Computed values

Task: estimate the HSE06+D3(BJ) result for a two-dimensional crystal of Sn3V2S10 [C2/m, No. 12] (2-layer) (remark: doubtful: the cells may be in different spin or electronic states, so their differences needn't come from the stated change).
Answer: largest single-site spin moment (m_max) 1.165 μB

Task: estimate the HSEsol result for La5Si3O [P63/mcm, No. 193].
Answer: electronic density of states near the Fermi level (within about 0.4 eV) 0.407 states/eV per atom

Task: estimate the PBEsol result for La4Al3GaO12 [P-1].
Answer: cell volume per atom 11.0 Å³ per atom

Task: estimate the vdW-DF-cx result for the (010) surface of FeCoPt2 [Cm] (8.0 Å film).
Answer: work function 4.60 eV

Task: estimate the PBEsol result for a neutral gallium vacancy (V(Ga)) (next to 6 Ga, 1 In and 3 Zn) in Ga8InZn6 [R-3, No. 148] (30-atom host supercell, chemical potentials taken from the elemental phases).
Answer: defect formation energy 0.24 eV

Q: What does HSEsol give for InSc2Y3N6 (010) [Cmmm, No. 65] (7.1 Å thick film) (remark: doubtful: it includes the strain energy of another functional's geometry)?
A: The surface energy σ is 1.23 J m-2.

Q: What does r2SCAN+rVV10 give for the (110) surface of SrN [C2/m] (9.0 Å film)?
A: The surface energy σ is 0.96 J m-2.

Q: What does PBEsol give for a neutral fluorine vacancy (V(F)) (5-fold site) in InCs2F5 [P4/mmm, No. 123] (32-atom host supercell, chemical potentials taken from the elemental phases)?
A: The defect formation energy is 4.86 eV.

Q: What does r2SCAN give for palladium incorporated on the silicon sublattice (Pd(Si)) in dihafnium silicide [I4/mcm, No. 140] (12.5% Pd doping)?
A: The electronic density of states near the Fermi level (within about 0.4 eV) is 0.581 states/eV per atom.

Q: What does r2SCAN give for NiPt5GeSi2 (010) [Amm2, No. 38] (17.3 Å thick film)?
A: The average nearest-neighbor distance is 2.387 Å, the slab thickness between the outermost nuclei is 15.52 Å and the smallest interatomic separation is 2.273 Å.

Q: What does r2SCAN give for a neutral indium vacancy (V(In)) in AIS [R3m, No. 160] (28-atom host supercell, chemical potentials taken from the elemental phases)?
A: The defect formation energy is 4.32 eV.

Q: What does PBEsol+DMFT give for Co3Ru [P-6m2, No. 187]?
A: The max. long-lived d moment (PM state) is 0.739 μB, the max. d-shell μ_inst is 1.620 μB and the quasiparticle mass enhancement is 1.926.

Task: estimate the PBEsol result for NaLi2CrO4 [I-42m].
Answer: electronic density of states near the Fermi level (within about 0.4 eV) 0.326 states/eV per atom, spin polarization P close to the Fermi level 98.44 % and largest single-site spin moment (m_max) 0.792 μB

Task: estimate the HSE06+D3(BJ) result for a neutral tantalum vacancy (V(Ta)) (site 1 of 4) in MoTa4Se10 [Cm, No. 8] (45-site supercell).
Answer: electronic density of states near the Fermi level (within about 0.4 eV) 0.433 states/eV per atom

Q: What does HSE06 give for a (100) film of RuB2 (about 10 Å thick, with Ir for the outermost Ru)?
A: The electronic density of states near the Fermi level (within about 0.2 eV) is 0.178 states/eV per atom.

Task: estimate the r2SCAN+D3(BJ) result for AgNaTeI6 [R3, No. 146].
Answer: formation energy -0.72 eV atom⁻¹